DFT results

DFT-r2SCAN predicts that LiVOF₄ (space group P1̄) has a computed band-gap energy of 2.31 eV.
DFT-HSE06 gives YCuW2O8 (space group P-1) a computed band-gap energy of 2.38 eV.
optB86b-vdW predicts that LiHS·H₂O (space group Cmc2₁) has a computed band-gap energy of 3.96 eV.
DFT-HSE06 gives TlLuZnTe₃ (space group Cmcm) a computed band-gap energy of 1.85 eV.